Compound; System; Theory; Remark; log k (base 10, s⁻¹), 400 °C; log k (base 10, s⁻¹), 600 °C; log k (base 10, s⁻¹), 800 °C; log k (base 10, s⁻¹), 1000 °C
otherwise H-covered Si(001)-2×1; reaction CH3* + H* → CH4(g) (recombinative desorption) at the two atoms of one dimer (Ge-CH3 and Ge-H), 2.36 nm² cell; transition-state theory on rev-vdW-DF2//r2SCAN+rVV10; r2SCAN+rVV10 missed its lab check on barriers; -2.9; 0.8; 3.2; 4.9